Calculated properties

## Mo/o-Hf0.5Zr0.5O2/Mo stack in short circuit ((001)-oriented Pca2_1 film, (110)-oriented metal), 8 cation planes thick, ordered alloy, bcc Mo strained to fit the film, abrupt single-domain model, polarization counted from cubic fluorite, with 1/2 N added for each outermost cation at its top interface, polarized away from the top interface, planes counted from the interface that the polarization points away from
r²SCAN+rVV10 results
remark: not checked against measurements
density of states at the Fermi level in cation plane 1: 0.059 per eV per cation
density of states at the Fermi level in cation plane 2: 0.0043 per eV per cation
density of states at the Fermi level in cation plane 3: 0.00022 per eV per cation
density of states at the Fermi level in cation plane 4: 1.9e-05 per eV per cation
density of states at the Fermi level in cation plane 5: 4.5e-05 per eV per cation
density of states at the Fermi level in cation plane 6: 0.00071 per eV per cation